Simulation summary

WTiO4 (space group P21) by r2SCAN meta-GGA => a-axis length 4.876 Å, unit cell dimension b 4.764 Å, lattice constant c 5.254 Å, D_calc 8.257 g/cm^3, average nearest-neighbor distance 1.974 Å, cell angle beta (conventional cell) 102.9 deg
η-Mn3N2 (space group I4/mmm), V substituting for Mn (5-fold site), 16.7% V by r2SCAN meta-GGA (remark: not the ground state; doubtful) => a-axis length 2.921 Å, lattice constant c 12.16 Å, average distance from the dopant site to its 5 nearest neighbors 2.057 Å, ΔV/V (per-atom volumes) 0.172 %
Sc2Pd2Pb (space group P4/mbm), Zn_Pb, 1 out of 6 by r2SCAN meta-GGA => a-axis length 7.601 Å, lattice constant c 3.330 Å, average distance from the dopant site to its 14 nearest neighbors 3.134 Å, ΔV/V (per-atom volumes) -1.352 %
Rb2Li2ThO4 (space group C2/m) by r2SCAN meta-GGA => a-axis length 12.78 Å, unit cell dimension b 3.624 Å, lattice constant c 6.735 Å